Computed values

Compound, Case, Method, Remark, Result
amorphous InGaO_x (In/Ga = 1/1), "O atom (bonded to 1 In and 2 Ga; 3.41 Å from the defect) at interstitial H (charge -1; as H on metal; nearest metals Ga at 1.5 Å, Ga at 2.6 Å, Ga at 2.9 Å, In at 2.9 Å and Ga at 3.0 Å)", r2SCAN, such values missed their lab check; a learned potential made the glass; usually not the lowest form at this charge; includes a lasting rearrangement of the glass, quadrupole coupling C_Q of ¹⁷O 4.68 MHz; field-gradient asymmetry η 0.49
non-crystalline Ga2O3, "O atom (bonded to 4 Ga at 1.91 to 2.11 Å), quenched structure 7, no defects", HSE06 on r2SCAN geometries, such values missed their lab check; a learned potential made the glass, quadrupole coupling C_Q of ¹⁷O 2.24 MHz
amorphous In-Ga-Zn oxide (In:Ga:Zn = 2:3:1), "O atom (bonded to 1 In, 1 Ga and 1 Zn; 3.43 Å from the defect) at an O vacancy holding two H (charge 0; as two H on metals; the missing O was bonded to 2 In and 1 Ga; nearest metals Ga at 1.8 Å, In at 2.1 Å, In at 2.5 Å, Ga at 3.0 Å and Zn at 3.0 Å)", LAK on r2SCAN geometries, such values missed their lab check; a learned potential made the glass, quadrupole coupling C_Q of ¹⁷O -4.98 MHz
"In-Ga-Zn oxide (amorphous, 5:1:3 metal atomic ratio)", "O atom (bonded to 3 In and 1 Zn; 3.09 Å from the defect) at interstitial H (charge -1; as H on metal; nearest metals Zn at 1.7 Å, Zn at 1.9 Å, In at 2.3 Å, Ga at 2.4 Å and Zn at 3.1 Å)", HSE06 on r2SCAN geometries, such values missed their lab check; a learned potential made the glass; usually not the lowest form at this charge, quadrupole coupling C_Q of ¹⁷O 1.73 MHz